Computed values

rev-vdW-DF2 gives the band of the symmetric Mo-Cl stretch of Cl bonded to Mo (one mode per cell) at the reacting site before the step O-MoCl4* + AlMe3 → O-MoMeCl3* + AlMe2Cl (earlier: MoCl5 binds at O-H and loses Cl as HCl) on alpha-cristobalite SiO2 (101) surface carrying 4.9 × 10¹⁴ single silanols/cm² (1.6 nm² cell) an average bond length for the stretching mode of 2.262 angstrom.